Task: estimate the HSE06 on r²SCAN+rVV10 geometries result for rutile TiO2 with 1 Bi for Ti and 1 F for O in 16 formula units (lowest arrangement found, stress-free, space group Fmm2) (remark: not checked against measurements; the rutile cell can't hold a distortion that may lower it).
Answer: calculated VBM–CBM gap 2.70 eV

Task: estimate the binary-encounter-Bethe (BEB) theory on G0W0 levels//ωB97X-D3(BJ) result for gaseous Al(CF3)Cl (name: chloro(trifluoromethyl)aluminium) (remark: not checked against measurements).
Answer: total electron impact ionisation cross-section at 10 eV 0.0743 Å², total electron impact ionisation cross-section at 12 eV 0.277 Å², total electron impact ionisation cross-section at 15 eV 1.12 Å², total electron impact ionisation cross-section at 20 eV 3.22 Å², total electron impact ionisation cross-section at 30 eV 6.69 Å² and total electron impact ionisation cross-section at 50 eV 9.88 Å²

Q: What does ωB97M-V with measured sublimation enthalpies and rev-vdW-DF2's formation energy of the solid give for the reaction Cu(hfac)2(g) + 7/3 Al(C2H5)3(g) → CuAl2(s) + 1/3 Al(C2H5)2(hfac)(g) + CF2CCHCCF(g) + 19/3 C2H4(g) + 10/3 CO(g) + 7 HF(g) (hfac: hexafluoroacetylacetonate) (remark: this method missed its lab check)?
A: The heat of reaction at 298 K (ΔH) is 7.72 eV.

Q: What does r²SCAN+rVV10 give for WS2 (P63/mmc, no. 194) (2H structure, tensile strain applied along [10-10], other strain components free to relax)?
A: The dilatation at 15% applied strain in tension is 9.0 %, the dilatation at 17.5% applied strain in tension is 10.6 %, the dilatation at 20% applied strain in tension is 12.1 %, the dilatation at 22.5% applied strain in tension is 13.6 %, the dilatation at 25% applied strain in tension is 15.1 % and the dilatation at 27.5% applied strain in tension is 16.7 %.

Task: estimate the r²SCAN result for H segregant at the Σ11 (113)[1-10] STGB in fcc Ag (most stable interstitial segregation site, A = 0.70 nm² per solute atom) (remark: this method missed its lab check).
Answer: solute segregation energy, referenced to an interstitial site in bulk Ag (negative values favour segregation) -0.08 eV

Q: What does rev-vdW-DF2 give for AlH3(N(CH3)3) adsorbed on Al-terminated RuAl(100) precovered with 13.0 F per nm² (1.07 nm² surface supercell) (remark: the layer rearranges into a higher form than its reference, and a lower one may exist; an adsorbed state may be short-lived)?
A: The shortest bond from adsorbate Al to surface Al is 2.83 Å, the shortest H–Al bond length between adsorbate and surface is 1.73 Å, the shortest H–Ru bond length between adsorbate and surface is 1.60 Å, the adsorbate Al–N bond length is 1.99 Å, the r_max(C–N), adsorbate-internal bonds is 1.50 Å and the r_max(Al–H), adsorbate-internal bonds is 1.83 Å.

Task: estimate the transition-state theory on RPBE//r²SCAN+rVV10 result for the etch step CHF3(g) → CHF2 (on 1 Al and 1 O) + F (on 1 Al) (CHF3 breaking its C-F bond) on bare α-Al2O3(1-102) (1.22 nm² cell) (remark: not checked against measurements).
Answer: log₁₀[r(1 Torr, 25 °C)/s⁻¹] for reaction from the gas phase (r per free site) -23.9, log₁₀[r(1 Torr, 250 °C)/s⁻¹] for reaction from the gas phase (r per free site) -13.2 and log₁₀[r(1 Torr, 600 °C)/s⁻¹] for reaction from the gas phase (r per free site) -7.3

Task: estimate the r²SCAN+rVV10 result for a surface Ta atom (bonded to 5 N, and to Cl of the adsorbate; 0.6 Å below the adsorbate-free surface's top heavy atom; one of 2 alike) beside intact adsorbed BCl3 on bare cubic TaN(100), distorted (coverage 0.65 per nm²) (remark: the thin slab distorts; the surface is metastable, as it has a lower form; a bond of the surface opens).
Answer: minimum Ta–N bond length 2.21 Å, Ta-N bond length (max) 2.29 Å and surface–adsorbate Ta–Cl bond length 2.60 Å

Task: estimate the HSE06 result for oxygen-site chlorine paired with zirconium-site calcium in monoclinic ZrO2 (P21/c, no. 14) (charge -2, spin 1/2, on the O site with 3 Zr at a mean 2.09 Å, about C1 symmetry, nucleus: Zr with 7 O at 2.07 to 2.29 Å, 3.11 Å from the atom with the most spin) (remark: hardly checked against measurements for such a metal; the orbital term is left out, and may be large; the isotropic part lacks core polarization).
Answer: ⁹¹Zr dipolar hyperfine term T (A∥ = a_iso + 2T) -7.39 MHz

Q: What does HISS give for substitutional arsenic paired with substitutional arsenic in diamond cubic Si (Fd-3m, no. 227) (net magnetization 1 μB (q = +1), 0 μB (q = 0)) (remark: it has rearranged away from the named sites; the pair isn't bound at some charges; such values missed their lab check)?
A: The Franck–Condon shift dFC in charge state +1, from the geometry of charge state 0 is 0.79 eV and the Franck–Condon shift dFC in charge state 0, from the geometry of charge state +1 is 0.14 eV.

Q: What does HSE06 on r²SCAN geometries give for c-Ge (Fd-3m) at a substitutional O doping level of 6.8×10²⁰ cm⁻³ (atomic fraction 1.56%) (periodic array of neutral dopants, at the undoped r2SCAN lattice, site symmetry mm2, no spin-orbit coupling, conduction band edge taken at L) (remark: not checked against measurements; another form is close in energy, and other methods may prefer it; other states lie between the host-like edges)?
A: The calculated energy gap between the highest occupied and lowest unoccupied bands of the doped cell on the k-point mesh is 0.080 eV.

Task: estimate the r²SCAN result for an O vacancy near the interface of amorphous Al2O3 on bixbyite In2O3(001) (5.1 Å into the amorphous Al2O3 from interface 2, at a site bonded to 3 Al) (remark: one site in one model; one charge is only metastable; a nearby site is lower; a lower state of another sort isn't counted; the defect moves or rebonds away from this site; a lower structure may be missing; the same calculation in HSE06 missed its lab check).
Answer: thermodynamic charge transition level ε(+2/+1) above the valence-band maximum of bixbyite In2O3 3.72 eV and thermodynamic charge transition level ε(+2/0) above the valence-band maximum of bixbyite In2O3 3.35 eV

Q: What does PBEsol on HSE06 geometries give for a fluorine interstitial paired with indium-site zinc in bixbyite In2O3 (Ia-3, no. 206) (charge -1, spin 1/2, on the In site with 6 O at a mean 2.18 Å, about C1 symmetry, nucleus: In with 6 O at 2.11 to 2.24 Å, 3.53 Å from the atom with the most spin)?
A: The e²Qq/h of ¹¹⁵In is 120 MHz and the Voronoi atomic spin population ρ is -0.001 electrons.

Task: estimate the r²SCAN+rVV10 on rev-vdW-DF2 geometries result for an ordered monolayer of the amine C6H7N (R-NH2 → RNH2*, R = phenyl) on bare Ti(0001) surface (molecular coverage 4.49 nm⁻², 2 per periodic cell) (remark: not checked against measurements; r2SCAN+rVV10's magnetism here may be an artefact).
Answer: substrate work function before coating 4.62 eV

Task: estimate the r²SCAN result for the 15 O atoms (those within 4 Å of the defect) at an O vacancy holding one H (charge +1; as H on metal; the missing O was bonded to 3 In and 1 Ga; nearest metals Ga at 2.0 Å, In at 2.1 Å, In at 2.2 Å, In at 2.4 Å and In at 3.6 Å) in amorphous In-Ga mixed oxide with a molar In-to-Ga ratio of 3:1 (remark: not checked against measurements; a learned potential made the glass; without the cell's charged background, about 0.2 eV higher per unit of positive charge).
Answer: initial-state ⟨EB(defect) − EB(no defect)⟩ for the O 1s level of the same atoms 0.18 eV

Task: estimate the G0W0@ωB97X-D3(BJ)//ωB97X-D3(BJ) result for gaseous HfH(NMe2)2 (name: bis(dimethylamido)hydridohafnium) (remark: not checked against measurements).
Answer: electron binding energy of occupied level 1, numbered downward from the highest with degenerate levels taken together 5.9 eV, electron binding energy of occupied level 2, numbered downward from the highest with degenerate levels taken together 8.5 eV, electron binding energy of occupied level 3, numbered downward from the highest with degenerate levels taken together 8.8 eV, electron binding energy of occupied level 4, numbered downward from the highest with degenerate levels taken together 9.9 eV, electron binding energy of occupied level 5, numbered downward from the highest with degenerate levels taken together 11.3 eV and electron binding energy of occupied level 6, numbered downward from the highest with degenerate levels taken together 11.5 eV

Task: estimate the LAK on r²SCAN geometries result for an O atom (bonded to 3 In; 2.91 Å from the defect) at an O vacancy (charge +2; the missing O was bonded to 4 In; nearest metals In at 2.1 Å, In at 2.2 Å, In at 2.5 Å, In at 2.6 Å and Zn at 3.4 Å) in amorphous indium gallium zinc oxide with an atomic ratio of In:Ga:Zn = 10:1:1 (remark: such values missed their lab check; a learned potential made the glass).
Answer: ¹⁷O NMR quadrupolar coupling parameter C_Q 3.03 MHz

Q: What does r²SCAN+rVV10 give for the etch reaction CoCl2(s) + Hdmae(g) → CoCl(dmae)(g) + HCl(g) (dmae = 2-dimethylaminoethoxide) of CoCl2(s) (R-3m) (remark: its electronic state is in doubt)?
A: The overall reaction energy per atom removed is 2.17 eV.

Task: estimate the r²SCAN result for an O atom (bonded to 1 Ga and 3 Zn at 1.91 to 2.08 Å) in amorphous In-Ga-Zn oxide (In:Ga:Zn = 1:2:1) (defect-free, quenched sample 5) (remark: such values missed their lab check; a learned potential made the glass).
Answer: ¹⁷O NMR quadrupolar coupling parameter C_Q 1.34 MHz and EFG tensor asymmetry 0.78

Task: estimate the DD-PBE0 on HSE06 geometries result for Nb on Si's site in β-Si3N4 (P63/m) (charge 0, spin 1/2, about Cs symmetry).
Answer: integrated spin density summed over all N sites 0.19 electrons, integrated spin density summed over all Nb sites 0.72 electrons and integrated spin density summed over all Si sites 0.09 electrons

Q: What does optB88-vdW on rev-vdW-DF2 geometries give for an ordered monolayer of the thiol C12H26S (R-SH → RS* + ½ H2, R = dodecyl) on bare Ru(10-10) (3.49 molecules per nm², 2 per cell) (remark: not checked against measurements; noisy by about 0.05 eV)?
A: The substrate work function before coating is 5.04 eV.

Q: What does r²SCAN give for zinc-blende-type GaN alloyed with Be and Ge at cation fractions of 8.33% and 8.33%, respectively (fully relaxed, single Ga40Be4Ge4N48 SQS) (remark: not checked against measurements)?
A: The energy relative to the wurtzite-type (B4) structure is -5.8 meV per formula unit.

Task: estimate the TASK on r²SCAN geometries result for bulk InAs (F-43m) in which 1.56% of the indium sites are occupied by mercury (impurity density 2.8×10²⁰ cm⁻³) (neutral dopants in a periodic supercell, lattice constants fixed at the undoped r2SCAN+rVV10 values, without SOC) (remark: not checked against measurements).
Answer: ratio of doped to pristine band group velocity at the Fermi level, with supercell folding corrected for 0.95, spectral weight of the unfolded band at the Fermi surface 87 %, Hg character of the band at the Fermi surface 3.4 % and projected weight of the undoped band on the atom to be replaced, at the Fermi surface 0.4 %

Q: What does PBE0-D4//rev-vdW-DF2 give for the conversion 2 HgI2 (solid) → Hg2I4 (gas) (P42/nmc, layered, Z(primitive) = 8) (remark: the same calculation in rev-vdW-DF2 missed its lab check on differences between like compounds)?
A: The static sublimation energy without vibrational contributions is 170.9 kJ mol⁻¹ and the sublimation enthalpy ΔH_sub at 298 K is 165.8 kJ mol⁻¹.

Task: estimate the all-electron r²SCAN ΔSCF on r²SCAN+rVV10 geometries result for a C atom (bonded to 2 H and 2 C) of gaseous 1-methylcyclopentadiene (MeCpH) (isolated molecule).
Answer: C 1s core-level shift with respect to C bound to 4 H atoms in gaseous CH4 -0.12 eV

Q: What does optB88-vdW//rev-vdW-DF2 give for Rh(CH2CHCH2)(CO)2 adsorbed on Si-terminated MnP-type RhSi(011) (axes b < a < c) precovered with 7.6 CH3 per nm² (1.58 nm² surface supercell) (remark: the same calculation in rev-vdW-DF2 missed its lab check on clean surfaces; the layer rearranges into a higher form than its reference, and a lower one may exist; the search may have missed a lower arrangement of the layer)?
A: The ΔE_ads (negative for stable adsorption) is -0.52 eV and the shift in adsorption energy vs. the clean surface (positive if weaker) is 2.22 eV.

Task: estimate the PBEsol on r²SCAN geometries result for rhodium-site tin in RhAl (Pm-3m, no. 221) (chemical potentials bounded by the elemental phases or spontaneous vacancy formation, competing compounds not considered) (remark: not checked against measurements; may not be converged with the cell's size).
Answer: solution energy of Sn under Rh-rich conditions, relative to bulk Sn 4.79 eV and solution energy of Sn under Al-rich conditions, relative to bulk Sn 2.85 eV

Q: What does optB88-vdW//rev-vdW-DF2 give for the dissociation of adsorbed Co(CH2CHCH2)(CO)3 into adsorbed Co(CH2CHCH)(CO)3 and H on the Co-covered, Si-terminated CoSi2(111) surface (6.1 Co nm⁻²) (1.49 nm² surface supercell) (remark: the same calculation in rev-vdW-DF2 missed its lab check on clean surfaces' barriers; a bond is so stretched that an adsorbate may be little more than its pieces; further bonds break past the saddle)?
A: The barrier height from the adsorbed reactant to the transition state is 1.34 eV.

Task: estimate the RPBE on r²SCAN geometries result for vacancy-mediated migration of magnesium in IrSi (Pnma, no. 62) (substitutional on the Si site, paired with a Si vacancy, b < a < c setting) (remark: not checked against measurements; an upper bound; activation energies built on it missed their lab check).
Answer: migration energy along [010] 1.22 eV, upper bound on the migration barrier for three-dimensional diffusion 1.89 eV and highest transition-state energy among the impurity hops, referenced to the ground-state impurity–vacancy complex 0.27 eV

Q: What does RPBE//r²SCAN+rVV10 give for the reaction O-Cu(hfac)* + N2H4 → O-Cu(NHNH2)* + Hhfac (co-reactant's ligand exchange; following O-H* + Cu(hfac)2 → O-Cu(hfac)* + Hhfac; the grafted Cu is bonded to one O of the surface) on α-cristobalite SiO2(101) with 4.9 single Si-OH groups per nm² (surface cell area 1.63 nm²) (remark: not checked against measurements)?
A: The energy of adsorption before reaction, with negative values for bound states is -0.77 eV, the reaction energy from separated reactants to separated products is -0.44 eV, the overall reaction energy at the best site found, separated reactants to separated products is -0.48 eV, the ΔE_rxn from the separated reactants to the adsorbed products, prior to desorption is 0.41 eV and the energy needed to release the adsorbed product into the gas phase is -0.85 eV.

Task: estimate the DD-PBE0 on HSE06 geometries result for substitutional silver in diamond-cubic Ge (Fd-3m, no. 227) (at the measured lattice, charge -2, spin 1/2, about Cs symmetry, nucleus: Ge with 4 Ge at 2.45 to 2.46 Å, 6.09 Å from the atom with the most spin, mean of 2 alike) (remark: probably depends on the cell's size; sensitive to the k-mesh).
Answer: Voronoi atomic spin population ρ 0.033 electrons

Task: estimate the r²SCAN result for a Zn atom (bonded to 4 O; 3.88 Å from the defect) at an O vacancy holding one H (charge +1; as H on metal; the missing O was bonded to 3 In and 1 Zn; nearest metals In at 2.0 Å, In at 2.3 Å, Zn at 2.6 Å, In at 2.7 Å and In at 3.6 Å) in amorphous In-Zn mixed oxide with a molar In-to-Zn ratio of 1:3 (remark: not checked against measurements; a learned potential made the glass; without the cell's charged background, about 0.2 eV higher per unit of positive charge; with the core hole its sign may differ).
Answer: Zn 1s XPS binding energy shift (initial-state approximation) referenced to the mean of all Zn sites in the defect-free film -0.09 eV and defect-induced initial-state shift in the Zn 1s binding energy of the same atom 0.05 eV